First-principles data

zinc-blende AlAs [F-43m], vacancy of As, charge -1, atom: As with 4 Al at 2.44 to 2.48 Å, 4.0 Å from the defect by r²SCAN (remark: the vacancy's electrons may be shared out unevenly) => ground-state q_Bader(As) -1.99 e, change in As Bader charge relative to the perfect crystal 0.00 e
Mo(110) slab with a p(2×1) array of O adatoms in threefold-coordinated hollows (½ monolayer), C atom (bonded to H and 2 N) of intact adsorbed imidazole, 0.89 nm⁻² coverage by RPBE ΔSCF on r2SCAN+rVV10 geometries (remark: its lab check passed, but had no case like this; at best metastable, as a reacted form is lower) => binding energy E_b of the carbon 1s level with respect to the Fermi energy after calibration to one experimental line 286.15 eV
initially bare Al(111), after adsorbing 14.5 F per nm², reaction 1/2 F2(g) → F(surface), 0.83 nm² cell by r2SCAN+rVV10 (remark: this method missed its lab check; a rebuilt layer, which a real surface needn't reach) => coverage-averaged reaction energy, 0 → this coverage -4.74 eV, mean energy of reaction for raising the coverage from 10.9 per nm² to this value -4.98 eV
amorphous InGaZnO4 of low density (5.24 g/cm³), In atom (neighbours O at 2.05, 2.08, 2.14, 2.15 and 2.18 Å; nearest metal Zn at 3.03 Å; 5.15 Å from the defect) at an O vacancy holding one H (charge 0; as H on metal; the missing O was bonded to 1 Ga and 2 Zn; nearest metals Ga at 1.7 Å, Zn at 1.8 Å, Zn at 1.8 Å, In at 3.1 Å and Zn at 3.5 Å) by HSE06 on r2SCAN geometries (remark: a learned potential made the glass; it may ionize in a larger cell; this form is never the stable one in HSE06) => s-projected atomic spin population (PAW sphere) 0.003 electrons, p-orbital spin population in the atom's PAW sphere 0.002 electrons, n_d↑ − n_d↓ in the atom's PAW sphere 0.001 electrons
amorphous InGaZnO_x (In/Ga/Zn molar ratio 3/1/1), In atom (neighbours O at 2.09, 2.15, 2.17, 2.20 and 2.30 Å; nearest metal In at 3.20 Å), defect-free, melt-quenched sample 3 by HSE06 ΔSCF on r2SCAN geometries (remark: not checked against measurements; a learned potential made the glass) => In 3d core-level shift (CLS) from the mean In binding energy in the pristine film 0.46 eV
wurtzite AlN, Fe interstitial (Feᵢ), neutral charge state, spin moment 2 μ_B, defect density 1×10²⁰ cm⁻³, within the RTA at 300 K by PBEsol (partly with r2SCAN force constants) + T-matrix and Boltzmann transport (remark: the same calculation in r2SCAN missed its lab check; leaves out scattering by the defect's spin or reorientation) => phonon frequency at 50% thermal conductivity accumulation 3.8 THz, phonon mean-free-path threshold below which 50% of heat conduction occurs 120 nm
α-GeTe [R3m], interstitial Ti by HSE (remark: this charge state isn't settled) => minimum Ti–Te interatomic distance in charge state +2 2.78 Å, minimum Ti–Ge interatomic distance in charge state 0 2.77 Å
Ir [Fm-3m], off-center H on Ir's site by GGA-PBEsol (remark: not checked against measurements) => ΔE_f relative to the most stable H site 0.85 eV